Computed values

Q: What does PBEsol+DMFT give for a neutral O vacancy (site 2 of 2) in Ca2VO3 (Immm) (36-atom cell)?
A: The largest lasting moment of a d shell in the paramagnet is 3.027 μB and the largest instantaneous moment of a d shell is 3.130 μB.

Task: estimate the r²SCAN result for a neutral vacancy on the O sublattice (v_O) in V₂OF₄ (No. 2) (28-atom cell, from the pure elements).
Answer: defect formation energy 5.09 eV

Q: What does MEAM (force field) give for Pd₅Cu₄ (No. 139)?
A: The elastic constant C44 is 83.19 GPa, the Poisson's ratio (Hill average) is 0.375, the longitudinal speed of sound in a polycrystal is 4.622 km/s, the transverse speed of sound in a polycrystal is 2.066 km/s and the elastic Debye temperature is 295.3 K.

Task: estimate the HISS result for Hf6PtSe2 (P-62m).
Answer: density of states within about 0.2 eV of the Fermi level 0.352 states/eV per atom